Mn$_6$ZnSnC$_2$ in P4/mmm | MACE-MPA-0 (machine-learned potential) | G$_{Hill}$ 75.71 GPa | VRH Young's modulus 189.4 GPa | elastic stiffness c11 234.9 GPa | elastic stiffness c12 74.31 GPa | elastic stiffness c13 71.44 GPa | elastic stiffness c33 236.3 GPa